Simulation summary

According to r²SCAN shifted to the HSE06 gap with spin–orbit coupling, tetragonal ordered Ba<sub>0.5</sub>Ca<sub>0.5</sub>Te in I4<sub>1</sub>/amd, no. 141 has a calculated E<sub>onset</sub> − E<sub>g</sub> of 0.52 eV, a lowest photon energy with direct absorption coefficient α<sub>dir</sub> ≥ 10 μm⁻¹ of 3.08 eV, a direct contribution to the absorption coefficient at 589 nm of 0.00 per μm and a limiting efficiency of a 0.5-micrometre-thick solar cell based on the direct absorption spectrum of 9.2 %.